Computed values

compound; space group; theory; remark; net magnetization [μ_B/atom]
SrIrAs; P213; r2SCAN+rVV10; -; 0.00
Ir5Zn2B2As; P4/mbm; DFT (r2SCAN); -; 0.00
CsRb2Au3As2; R-3m; r2SCAN+rVV10; -; 0.00
Li3Lu(BO3)2; P-3; DFT (r2SCAN); -; 0.00
RbSrIrH6; F-43m; DFT (r2SCAN); -; 0.00
Ba2AuTl; Fm-3m; DFT (r2SCAN); -; 0.00
B2 YCd; Pm-3m; DFT (r2SCAN); -; 0.00
ThPt3; I4/mmm; DFT (r2SCAN); -; 0.00
BaYCuS3; Cmcm; DFT (r2SCAN); -; 0.00
Fe3ZnC; R-3m; DFT (r2SCAN); -; 0.00
LiMg2Ga; I4/mmm; DFT (r2SCAN); -; 0.00
RbKTe2; P6_3/mmc; r2SCAN+rVV10; -; 0.00
Th2GeON; P3m1; DFT (r2SCAN); the magnetic order is undecided; 0.05
Ca2AcHF6; Imm2; DFT-PBEsol; -; 0.00
NaEuCl4; P-1; r2SCAN+rVV10; the magnetic order is undecided; 1.00
TiMoH4; P4/mmm; DFT-PBEsol; -; 0.00
Na3Ag3As2; R-3m; DFT-PBE; -; 0.00
Pb2HfS4; Cmce; r2SCAN+rVV10; -; 0.00
ZrSnO4; Pmn2_1; r2SCAN+rVV10; -; 0.00
SbAsI4Br2; P1; r2SCAN+rVV10; -; 0.00
LaOF; P-43m; DFT (r2SCAN); -; 0.00
K3Ag2Cl5; Imm2; DFT (r2SCAN); -; 0.00
RhBe3; I4/mmm; DFT (r2SCAN); -; 0.00
PdSb6; R-3; DFT (r2SCAN); -; 0.00
scandium(III) selenide; Immm; DFT (r2SCAN); -; 0.00
Sc2TiPt3; Cmmm; DFT (r2SCAN); -; 0.00
Mg3Pd2Au2H2; I4/mmm; DFT (r2SCAN); -; 0.00
Al2WO6; P312; r2SCAN+rVV10; -; 0.00
Sn3OS2; Cmcm; r2SCAN+rVV10; -; 0.00
ScPtP; P6_3mc; r2SCAN+rVV10; -; 0.00
PuCo6Ni6B6; R-3m; DFT (r2SCAN); -; 0.08
CsHgSb; P-6m2; r2SCAN+rVV10; -; 0.00